Ga₂Mg₄Y (space group Cmmm) by r2SCAN → principal EFG component Vzz at the Y site 2.34 ×10²¹ V/m², asymmetry parameter η of the Y EFG tensor 0.03, principal EFG component Vzz at the Ga site 0.68 ×10²¹ V/m², asymmetry parameter η of the Ga EFG tensor 0.86, unsigned quadrupole coupling constant (QCC) of Ga 2.81 MHz, highest pure quadrupole resonance frequency of gallium 1.57 MHz
FeSi₃Zr₃ (space group C2/m) by r2SCAN → principal EFG component Vzz at the Fe site 2.10 ×10²¹ V/m², asymmetry parameter η of the Fe EFG tensor 0.42
BaIn₂Zn₂ (space group I4/mmm) by r2SCAN → principal EFG component Vzz at the Ba site 4.13 ×10²¹ V/m², asymmetry parameter η of the Ba EFG tensor 0.00, unsigned quadrupole coupling constant (QCC) of Ba 23.5 MHz, highest pure quadrupole resonance frequency of barium 11.8 MHz, principal EFG component Vzz at the Zn site -1.57 ×10²¹ V/m², asymmetry parameter η of the Zn EFG tensor 0.00
Cu₂In₇La₃ (space group Cmmm) by r2SCAN → principal EFG component Vzz at the Cu site -1.24 ×10²¹ V/m², asymmetry parameter η of the Cu EFG tensor 0.50, unsigned quadrupole coupling constant (QCC) of Cu 6.62 MHz, highest pure quadrupole resonance frequency of copper 3.44 MHz
As₄HfNiPd₃Ti₂ (space group Pm) by r2SCAN → principal EFG component Vzz at the Hf site 10.8 ×10²¹ V/m², asymmetry parameter η of the Hf EFG tensor 0.97, unsigned quadrupole coupling constant (QCC) of Hf 878 MHz, highest pure quadrupole resonance frequency of hafnium 169 MHz, principal EFG component Vzz at the Ni site -1.82 ×10²¹ V/m², asymmetry parameter η of the Ni EFG tensor 0.85
Cl₃I₄Nb₃Se (space group P3m1) by r2SCAN+rVV10 → principal EFG component Vzz at the Nb site -8.84 ×10²¹ V/m², asymmetry parameter η of the Nb EFG tensor 0.06, unsigned quadrupole coupling constant (QCC) of Nb 68.4 MHz, highest pure quadrupole resonance frequency of niobium 11.4 MHz, principal EFG component Vzz at the Se site -3.96 ×10²¹ V/m², asymmetry parameter η of the Se EFG tensor 0.00
AlHfMo (space group Pnma) by r2SCAN → principal EFG component Vzz at the Hf site 15.9 ×10²¹ V/m², asymmetry parameter η of the Hf EFG tensor 0.37, unsigned quadrupole coupling constant (QCC) of Hf 1295 MHz, highest pure quadrupole resonance frequency of hafnium 274 MHz, principal EFG component Vzz at the Mo site -4.30 ×10²¹ V/m², asymmetry parameter η of the Mo EFG tensor 0.20
AsCo₆MgP₃ (space group Amm2) by r2SCAN → principal EFG component Vzz at the Mg site 0.45 ×10²¹ V/m², asymmetry parameter η of the Mg EFG tensor 0.56, unsigned quadrupole coupling constant (QCC) of Mg 2.18 MHz, highest pure quadrupole resonance frequency of magnesium 0.619 MHz, principal EFG component Vzz at the As site -8.28 ×10²¹ V/m², asymmetry parameter η of the As EFG tensor 0.57
CdS₄Sc₂ (space group Fd3̄m) by r2SCAN → principal EFG component Vzz at the Cd site 0.00 ×10²¹ V/m², principal EFG component Vzz at the Sc site -0.26 ×10²¹ V/m², asymmetry parameter η of the Sc EFG tensor 0.00, unsigned quadrupole coupling constant (QCC) of Sc 1.41 MHz, highest pure quadrupole resonance frequency of scandium 0.302 MHz, principal EFG component Vzz at the S site 4.59 ×10²¹ V/m²
AlCsO₈Si₃ (space group P1̄) by r2SCAN → principal EFG component Vzz at the Cs site 8.21 ×10²¹ V/m², asymmetry parameter η of the Cs EFG tensor 0.99, unsigned quadrupole coupling constant (QCC) of Cs 0.681 MHz, highest pure quadrupole resonance frequency of cesium 0.131 MHz, principal EFG component Vzz at the Al site 0.91 ×10²¹ V/m², asymmetry parameter η of the Al EFG tensor 0.79
BaMg4Ag2 (space group P42/mnm) by r2SCAN → principal EFG component Vzz at the Ba site 2.80 ×10²¹ V/m², asymmetry parameter η of the Ba EFG tensor 0.47, unsigned quadrupole coupling constant (QCC) of Ba 16.0 MHz, highest pure quadrupole resonance frequency of barium 8.26 MHz, principal EFG component Vzz at the Mg site 0.92 ×10²¹ V/m², asymmetry parameter η of the Mg EFG tensor 0.40
CdCl₈Cs₃Tl₃ (space group R3̄m) by r2SCAN+rVV10 → principal EFG component Vzz at the Cs site 7.49 ×10²¹ V/m², asymmetry parameter η of the Cs EFG tensor 0.67, unsigned quadrupole coupling constant (QCC) of Cs 0.621 MHz, highest pure quadrupole resonance frequency of cesium 0.127 MHz, principal EFG component Vzz at the Tl site -7.56 ×10²¹ V/m², asymmetry parameter η of the Tl EFG tensor 0.85